DFT results

Bi₃SbO₇ [P-1, No. 2] by r2SCAN meta-GGA => Sb–O nearest-neighbor distance 1.96 Å, Bi–O nearest-neighbor distance 2.13 Å
C3H5AgOS2 [P21/c] by r2SCAN+rVV10 => H–C nearest-neighbor distance 1.09 Å, C–O nearest-neighbor distance 1.33 Å, C–S nearest-neighbor distance 1.70 Å, Ag–S nearest-neighbor distance 2.51 Å
BiBaBSe₄ [C2/m, No. 12] by r2SCAN+rVV10 => B–Se nearest-neighbor distance 1.92 Å, Bi–Se nearest-neighbor distance 2.66 Å, Ba–Se nearest-neighbor distance 3.31 Å
RhScSi [Pnma, No. 62] by r2SCAN meta-GGA => Rh–Si nearest-neighbor distance 2.43 Å, Sc–Si nearest-neighbor distance 2.81 Å
SrGe4O9 [P321] by r2SCAN meta-GGA => Ge–O nearest-neighbor distance 1.74 Å, Sr–O nearest-neighbor distance 2.61 Å
Mo₄Y₂O₁₅ [P2₁/c, No. 14] by r2SCAN meta-GGA => Mo–O nearest-neighbor distance 1.74 Å, Y–O nearest-neighbor distance 2.26 Å
PaTl₂NaBr₈ [P2/m, No. 10] by r2SCAN+rVV10 => Pa–Br nearest-neighbor distance 2.69 Å, Na–Br nearest-neighbor distance 2.86 Å, Tl–Br nearest-neighbor distance 3.04 Å
tetragonal WO₃ [P4/nmm, No. 129] by r2SCAN meta-GGA => W–O nearest-neighbor distance 1.74 Å
CaBi2O4 [C2/m] by r2SCAN meta-GGA => Bi–O nearest-neighbor distance 2.14 Å, Ca–O nearest-neighbor distance 2.33 Å
SnGdO [P4/nmm, No. 129] by r2SCAN meta-GGA => Gd–O nearest-neighbor distance 2.27 Å, closest Sn–Sn contact distance 3.07 Å
beta-AlF₃ by r2SCAN meta-GGA => Al–F nearest-neighbor distance 1.80 Å
CrHfC [P-62m, No. 189] by r2SCAN meta-GGA => Cr–C nearest-neighbor distance 2.17 Å, Hf–C nearest-neighbor distance 2.46 Å
h-BN by r2SCAN+rVV10 => B–N nearest-neighbor distance 1.44 Å
La4AuO4I3 [Amm2] by r2SCAN+rVV10 => La–O nearest-neighbor distance 2.37 Å, La–Au nearest-neighbor distance 3.34 Å, La–I nearest-neighbor distance 3.44 Å
TiHf₄N₄ [I4/m, No. 87] by r2SCAN meta-GGA => Hf–N nearest-neighbor distance 2.17 Å, Ti–N nearest-neighbor distance 2.20 Å
TlTi₂C MAX phase by r2SCAN meta-GGA => Ti–C nearest-neighbor distance 2.13 Å, Ti–Tl nearest-neighbor distance 3.04 Å
NbTi₄C₄ [I4/m, No. 87] by r2SCAN meta-GGA => Ti–C nearest-neighbor distance 2.06 Å, Nb–C nearest-neighbor distance 2.19 Å
La₂PbI₈ [C2/m, No. 12] by r2SCAN+rVV10 => La–I nearest-neighbor distance 3.18 Å, Pb–I nearest-neighbor distance 3.19 Å
RuAlO₄ [P2₁/c, No. 14] by r2SCAN meta-GGA => Al–O nearest-neighbor distance 1.88 Å, Ru–O nearest-neighbor distance 1.93 Å
TaTiSe₄ [P2/m, No. 10] by r2SCAN+rVV10 => Ti–Se nearest-neighbor distance 2.56 Å, Ta–Se nearest-neighbor distance 2.57 Å
PaNBr [R-3m, No. 166] by r2SCAN+rVV10 => Pa–N nearest-neighbor distance 2.21 Å, Pa–Br nearest-neighbor distance 3.05 Å
Hg₃MgTe₄ [P-43m, No. 215] by r2SCAN+rVV10 => Mg–Te nearest-neighbor distance 2.79 Å, Hg–Te nearest-neighbor distance 2.83 Å
Hf₅MgN₆ [C2/m, No. 12] by r2SCAN meta-GGA => Mg–N nearest-neighbor distance 2.21 Å, Hf–N nearest-neighbor distance 2.23 Å
PtSrAs [P6₃/mmc, No. 194] by r2SCAN meta-GGA => Pt–As nearest-neighbor distance 2.46 Å, Sr–Pt nearest-neighbor distance 3.34 Å